DFT results

Calculations on the intermediate in the aqueous oxidation of the Si-H bond of Si(SiH3)2(OH)-H (a cluster model of silicon) by HO2⁻ (3 further explicit waters, etchant at 1 mol/L, multistep oxidation; at this point: adduct) with B3LYP-D4/C-PCM yield a Si-H distance (bond to the leaving group) of 1.493 Å.
Calculations on the gas-phase oxidative addition CoCl2 + SiH4 → CoH(SiH3)Cl2 with ωB97X-D3(BJ) (remark: a species has a lower, rearranged form; a species is a high-lying sextet, not what would really form) yield a Si-H distance (broken bond, in the product) of 3.75 Å, a Si-H Mayer bond order (broken bond, in the product) of 0.00, a Co-Si distance (new bond in the product) of 2.73 Å, a Co-Si Mayer bond order (new bond in the product) of 0.41, a Co-H distance (new bond in the product) of 1.65 Å and a Co-H Mayer bond order (new bond in the product) of 0.72.
Calculations on an oxidative-addition intermediate for RhCl(CO)₂(g) + SiH₄(g) → RhH(SiH₃)Cl(CO)₂(g) (S = 0, new bonds formed and old bonds not yet broken) with ωB97X-D3(BJ) yield a Si-H distance (bond that the reaction breaks) of 1.78 Å, a Si-H Mayer bond order (bond that the reaction breaks) of 0.38, a Rh-Si distance (bond that the reaction forms) of 2.37 Å, a Rh-Si Mayer bond order (bond that the reaction forms) of 0.71, a Rh-H distance (bond that the reaction forms) of 1.62 Å and a Rh-H Mayer bond order (bond that the reaction forms) of 0.55.
With B3LYP-D4/C-PCM, we obtain for the first transition state in the aqueous cleavage of the Si-H bond of Si(GeH3)F2-H (a cluster model of SiGe) by HF2⁻ (3 further explicit waters, etchant at 1 mol/L, associative path; at this point: Si-F forms) a Si-H distance (bond to the leaving group) of 1.468 Å, a magnitude of the imaginary frequency of 84 cm-1, a Si-F distance (forming bond) of 2.358 Å and an angle between the forming bond and the bond to the leaving group of 77 degrees.
Calculations on the first transition state in the aqueous oxidation of the Si-H bond of Si(OH)-H on an edge of a ten-atom cage cut from silicon and capped with H, as on a (100) face (a cluster model of silicon) by H2O2 (3 further explicit waters, etchant at 1 mol/L, multistep oxidation; at this point: Si-O forms and H transfer) with B3LYP-D4/C-PCM yield a Si-H distance (bond to the leaving group) of 1.536 Å, a magnitude of the imaginary frequency of 350 cm-1, a Si-O distance (forming bond) of 2.007 Å and an angle between the forming bond and the bond to the leaving group of 173 degrees.
Calculations on the first intermediate in the aqueous cleavage of the Si-H bond of Si(SiH3)(PH2)(OH)-H (a cluster model of silicon with phosphorus) by OH⁻ (3 further explicit waters, etchant at 1 mol/L, associative path; at this point: adduct) with B3LYP-D4/C-PCM yield a Si-H distance (bond to the leaving group) of 1.495 Å.
Calculations on the first transition state in the aqueous cleavage of the Si-H bond of Si(OSiH3)3-H (a cluster model of silicon's native oxide) by water (helped by NH3) (3 further explicit waters, etchant at 1 mol/L, associative path; at this point: Si-O forms and H transfer) with B3LYP-D4/C-PCM yield a Si-H distance (bond to the leaving group) of 1.470 Å, a magnitude of the imaginary frequency of 428 cm-1, a Si-O distance (forming bond) of 2.013 Å and an angle between the forming bond and the bond to the leaving group of 83 degrees.
Calculations on the third transition state in the aqueous cleavage of the Si-H bond of Si(AsH2)(SiH3)(OH)-H (a cluster model of silicon with arsenic) by OH⁻ (3 further explicit waters, etchant at 1 mol/L, associative path; at this point: H transfer) with B3LYP-D4/C-PCM yield a Si-H distance (bond to the leaving group) of 3.334 Å and a magnitude of the imaginary frequency of 349 cm-1.
Calculations on the intermediate in the aqueous cleavage of the Si-H bond of Si(OSiH3)(SiH3)2-H (a cluster model of silicon's native oxide) by HF (3 further explicit waters, etchant at 1 mol/L, associative path; at this point: adduct) with B3LYP-D4/C-PCM yield a Si-H distance (bond to the leaving group) of 1.491 Å, a Si-F distance (new bond) of 1.787 Å and an angle between the new bond and the bond to the leaving group of 91 degrees.
With B3LYP-D4/C-PCM, we obtain for the intermediate in the aqueous oxidation of the Si-H bond of SiH-H on an edge of a ten-atom cage cut from silicon and capped with H, as on a (100) face (a cluster model of silicon) by HO2⁻ (3 further explicit waters, etchant at 1 mol/L, multistep oxidation; at this point: adduct) a Si-H distance (bond to the leaving group) of 1.494 Å, a Si-O distance (new bond) of 1.859 Å and an angle between the new bond and the bond to the leaving group of 92 degrees.
With ωB97X-D3(BJ), we obtain for gaseous SiH2Cl2 (name: dichlorosilane (DCS)) a Si-H distance (center to ligand) of 1.471 Å, a Si-Cl distance (center to ligand) of 2.038 Å, a Cl-Si-Cl angle of 110 degrees, a Cl-Si-H angle of 109 degrees and a H-Si-H angle of 113 degrees.
With ωB97X-D3(BJ), we obtain for the activated complex in the gas-phase protolytic reaction between SiH₂Cl₂ and HCl that yields SiHCl₃ and H₂ (singlet pathway) a Si-H distance (breaking bond) of 1.67 Å, a Si-H Mayer bond order (breaking bond) of 0.46, a H-Cl distance (breaking bond) of 1.67 Å, a H-Cl Mayer bond order (breaking bond) of 0.30, a Si-Cl distance (forming bond) of 2.44 Å and a Si-Cl Mayer bond order (forming bond) of 0.65.
With B3LYP-D4/C-PCM, we obtain for the intermediate in the aqueous oxidation of the Si-H bond of Si(GeH3)3-H (a cluster model of SiGe) by H2O2 (3 further explicit waters, etchant at 1 mol/L, multistep oxidation; at this point: adduct) a Si-H distance (bond to the leaving group) of 1.495 Å, a Si-O distance (new bond) of 1.961 Å and an angle between the new bond and the bond to the leaving group of 86 degrees.
Calculations on the gas-phase oxidative addition Ru(dmbd)(CO)2 + SiH4 → RuH(SiH3)(dmbd)(CO)2 (dmbd: 2,3-dimethylbutadiene) with ωB97X-D3(BJ) (remark: the bond is only partly broken in the product) yield a Si-H distance (broken bond, in the product) of 1.87 Å, a Si-H Mayer bond order (broken bond, in the product) of 0.34, a Ru-Si distance (new bond in the product) of 2.41 Å, a Ru-Si Mayer bond order (new bond in the product) of 0.72, a Ru-H distance (new bond in the product) of 1.64 Å and a Ru-H Mayer bond order (new bond in the product) of 0.56.
Calculations on gaseous SiH3(dmae) (dmae: 2-dimethylaminoethoxo) with PBE0-D3(BJ) yield a Si-H distance (centre to ligand) of 1.488 Å, a Si-O distance (centre to ligand) of 1.655 Å, a Si-N distance (centre to ligand) of 2.662 Å, an intrinsic atomic orbital charge on the central Si of 0.89 e and a Bader charge on the central Si of 2.87 e.
Calculations on the gas-phase oxidative addition IrCp + SiH2Cl2 → IrH(SiHCl2)Cp with ωB97X-D3(BJ) yield a Si-H distance (broken bond, in the product) of 2.44 Å, a Si-H Mayer bond order (broken bond, in the product) of 0.11, a Ir-Si distance (new bond in the product) of 2.23 Å, a Ir-Si Mayer bond order (new bond in the product) of 1.09, a Ir-H distance (new bond in the product) of 1.60 Å and a Ir-H Mayer bond order (new bond in the product) of 0.83.
With B3LYP-D4/C-PCM, we obtain for the second transition state in the aqueous oxidation of the Si-H bond of Si(OSiH3)3-H (a cluster model of silicon's native oxide) by H2O2 with F⁻ (3 further explicit waters, etchant at 1 mol/L, its parts already together, multistep oxidation; at this point: H-O forms, Si-H breaks, O-O breaks and 2 H transfers) a Si-H distance (bond to the leaving group) of 1.601 Å and a magnitude of the imaginary frequency of 671 cm-1.
Calculations on gaseous SiH3(NiPr2)⁺ (doublet, cation of: (diisopropylamino)silane (DIPAS)) with ωB97X-D3(BJ) yield a Si-H distance (center to ligand) of 1.477 Å, a Si-N distance of 1.825 Å, a smallest H-Si-H angle of 113 degrees, a largest H-Si-H angle of 114 degrees, a smallest H-Si-N angle of 103 degrees and a largest H-Si-N angle of 109 degrees.
With ωB97X-D3(BJ), we obtain for gaseous SiHBrI (name: bromoiodosilyl radical) a Si-H distance of 1.485 Å, a Si-Br distance of 2.207 Å, a Si-I distance of 2.408 Å, a Br-Si-H angle of 107 degrees, a Br-Si-I angle of 111 degrees and a H-Si-I angle of 109 degrees.
With ωB97X-D3(BJ), we obtain for the ligand redistribution SiH₂Cl₂(g) + BH₃(g) → SiH₃Cl(g) + BH₂Cl(g) a Si-H distance (new bond in the first product) of 1.48 Å, a Si-H Mayer bond order (new bond in the first product) of 0.95 and a Hirshfeld charge on the Si in the first product of 0.34 e.
Calculations on the first transition state in the aqueous cleavage of the Si-H bond of Si(OH)-H on an edge of a ten-atom cage cut from silicon and capped with H, as on a (100) face (a cluster model of silicon) by HF2⁻ (3 further explicit waters, etchant at 1 mol/L, associative path; at this point: Si-F forms and 2 H transfers) with B3LYP-D4/C-PCM yield a Si-H distance (bond to the leaving group) of 1.523 Å, a magnitude of the imaginary frequency of 133 cm-1, a Si-F distance (forming bond) of 2.188 Å and an angle between the forming bond and the bond to the leaving group of 177 degrees.
With B3LYP-D4/C-PCM, we obtain for the intermediate in the aqueous oxidation of the Si-H bond of Si(GeH3)(OH)2-H (a cluster model of SiGe) by HO2⁻ (3 further explicit waters, etchant at 1 mol/L, multistep oxidation; at this point: adduct) a Si-H distance (bond to the leaving group) of 1.489 Å.
With ωB97X-D3(BJ), we obtain for gaseous SiHF2I (name: difluoroiodosilane) a Si-H distance of 1.465 Å, a Si-F distance (center to ligand) of 1.585 Å, a Si-I distance of 2.388 Å, a F-Si-F angle of 108 degrees, a F-Si-H angle of 109 degrees and a F-Si-I angle of 109 degrees.
Calculations on the second transition state in the aqueous oxidation of the Si-H bond of SiHF2-H by peracetic acid (3 further explicit waters, etchant at 1 mol/L, multistep oxidation; at this point: H-O forms, Si-H breaks, O-O breaks and H transfer) with B3LYP-D4/C-PCM yield a Si-H distance (bond to the leaving group) of 1.577 Å and a magnitude of the imaginary frequency of 584 cm-1.
Calculations on gaseous SiH3(NHMe) with PBE0-D3(BJ) yield a Si-H distance (centre to ligand) of 1.487 Å, a Si-N distance (centre to ligand) of 1.716 Å, an intrinsic atomic orbital charge on the central Si of 0.80 e and a Bader charge on the central Si of 2.83 e.
With B3LYP-D4/C-PCM, we obtain for the second transition state in the aqueous cleavage of the Si-H bond of SiH3-H by HF2⁻ (3 further explicit waters, etchant at 1 mol/L, associative path; at this point: Si-H breaks and H transfer) a Si-H distance (bond to the leaving group) of 1.779 Å and a magnitude of the imaginary frequency of 542 cm-1.
Calculations on the first transition state in the aqueous cleavage of the Si-H bond of Si(GeH3)2(OH)-H (a cluster model of SiGe) by HF2⁻ (3 further explicit waters, etchant at 1 mol/L, associative path; at this point: Si-F forms) with B3LYP-D4/C-PCM yield a Si-H distance (bond to the leaving group) of 1.487 Å, a magnitude of the imaginary frequency of 102 cm-1, a Si-F distance (forming bond) of 2.127 Å and an angle between the forming bond and the bond to the leaving group of 81 degrees.
Calculations on the first transition state in the aqueous oxidation of the Si-H bond of Si(SiH3)(PH2)(OH)-H (a cluster model of silicon with phosphorus) by H2O2 (3 further explicit waters, etchant at 1 mol/L, multistep oxidation; at this point: Si-O forms and H transfer) with B3LYP-D4/C-PCM yield a Si-H distance (bond to the leaving group) of 1.531 Å, a magnitude of the imaginary frequency of 353 cm-1, a Si-O distance (forming bond) of 2.009 Å and an angle between the forming bond and the bond to the leaving group of 173 degrees.
With B3LYP-D4/C-PCM, we obtain for the intermediate in the aqueous cleavage of the Si-H bond of Si(SiH3)(SnH3)(OH)-H (a cluster model of SiGeSn) by HF (3 further explicit waters, etchant at 1 mol/L, associative path; at this point: adduct) a Si-H distance (bond to the leaving group) of 1.481 Å, a Si-F distance (new bond) of 1.756 Å and an angle between the new bond and the bond to the leaving group of 94 degrees.
Calculations on gaseous SiH2(C2H4) (name: (ethylene)dihydridosilicon) with ωB97X-D3(BJ) yield a Si-H distance (center to ligand) of 1.476 Å, a Si-C distance (center to ligand) of 1.843 Å, a C2H4-Si-H angle of 123 degrees and a H-Si-H angle of 114 degrees.
Calculations on the first transition state in the aqueous cleavage of the Si-H bond of Si(SiH3)F2-H (a cluster model of silicon) by water (3 further explicit waters, in pure water, associative path; at this point: Si-O forms and 2 H transfers) with B3LYP-D4/C-PCM yield a Si-H distance (bond to the leaving group) of 1.486 Å, a magnitude of the imaginary frequency of 549 cm-1, a Si-O distance (forming bond) of 1.821 Å and an angle between the forming bond and the bond to the leaving group of 92 degrees.
Calculations on the transition state of the gas-phase silylation SiH2I2 + Si2H6 → SiH3SiHI2 + SiH4 (singlet path) with ωB97X-D3(BJ) yield a Si-H distance (forming bond) of 1.79 Å and a Si-H Mayer bond order (forming bond) of 0.32.